| crystal | symmetry | case | functional | result |
|---|---|---|---|---|
| triclinic TiY3O6 | P1, No. 1 | - | r²SCAN+U | density 5.05 g/cm³; energy relative to the most stable decomposition products 84 meV/atom |
| hexagonal AuCu2V | P6_3/mmc, No. 194 | - | r2SCAN | density 10.61 g/cm³; energy relative to the most stable decomposition products 190 meV/atom; atomization energy per atom 3.86 eV per atom; electronic density of states at the Fermi level N(E_F) 0.43 per eV per atom |
| tetragonal CoPd2Ge | I4/mmm, No. 139 | double counting: fixed, bands: r2scan, kelvin: 600 | r²SCAN+DMFT at 600 K with a fixed double counting | magnetic-ion character at the poorer band edge in DMFT, set to 0 if gapless or if a wide band determines the gap 0.00 % |
| orthorhombic Sc3LuO6 | I2_12_12_1, No. 24 | - | r2SCAN | calculated min. direct gap 4.43 eV |